Calculated properties

crystal  theory  remark  result
PuBr3-type DyCl3(001)/rhombohedral Ba3Nb2O8(01-12) interface, coincidence cell 2  r2SCAN+rVV10  -  work of separation per unit area 0.986 J/m^2; shortest nearest-neighbor distance across the interface 2.08 angstrom; interfacial dipole energy 1.56 eV
interface of In0.125Al0.8125Ga0.0625As0.0625P0.9375 with In0.0625Al0.625Ga0.3125As on a (001) In0.5625Al0.4375P substrate  HSE06 with spin–orbit coupling  -  barrier height for electrons going from In0.125Al0.8125Ga0.0625As0.0625P0.9375 to In0.0625Al0.625Ga0.3125As 0.498 eV; barrier height for holes going from In0.125Al0.8125Ga0.0625As0.0625P0.9375 to In0.0625Al0.625Ga0.3125As -0.406 eV; calculated Eg(In0.125Al0.8125Ga0.0625As0.0625P0.9375) 1.83 eV; calculated Eg(In0.0625Al0.625Ga0.3125As) 1.92 eV
tetragonal SnO(001)/orthorhombic SrHfO3(101) interface, coincidence cell 2  r2SCAN+rVV10  -  work of separation per unit area 0.477 J/m^2; shortest nearest-neighbor distance across the interface 3.18 angstrom; interfacial dipole energy 0.128 eV
orthorhombic IrGe(001)/hexagonal BN(0001) interface  r2SCAN+rVV10  this method failed a lab check: work of separation  work of separation per unit area 0.411 J/m^2
R-3 Pd20Te7(11-20) on Im-3m W(110)  r2SCAN+rVV10  -  work of separation per unit area 3.91 J/m^2; shortest nearest-neighbor distance across the interface 2.60 angstrom; work function of Pd20Te7 minus that of W -0.104 eV
orthorhombic GeS(001)/HfO2(010) (Pbca) interface  r2SCAN+rVV10  -  work of separation per unit area 0.509 J/m^2; shortest nearest-neighbor distance across the interface 2.16 angstrom; interfacial dipole energy -0.269 eV
orthorhombic MoO3(100)/rock-salt KF(100) interface  r2SCAN+rVV10  -  work of separation per unit area 0.175 J/m^2; shortest nearest-neighbor distance across the interface 2.87 angstrom; interfacial dipole energy 0.704 eV
cubic CdSe(110)/cubic GeTe(110) interface, coincidence cell 2  r2SCAN+rVV10 with HSE06 band edges  -  barrier height for holes going from CdSe to GeTe -1.24 eV; barrier height for electrons going from GeTe to CdSe -0.131 eV